compound & space group & case & theory & result \\
\hline
TaOs2Zn & Fm-3m & - & PBE & density 17.20 g/cm³; energy above competing phases 29 meV/atom; cohesive energy 6.63 eV/atom; states at Fermi level 0.76 per eV per atom \\
As2 Au2 Ba1 Ca2 & Immm & no spin & PBE & density 6.84 g/cm³; cohesive energy 3.47 eV/atom; states at Fermi level 0.14 per eV per atom \\
Er1 S2 & P2$_1$/c & - & r2SCAN & density 6.54 g/cm³; energy above competing phases 27 meV/atom \\
Co2 Cr1 Li1 O4 & P-1 & - & r²SCAN+U & density 5.44 g/cm³ \\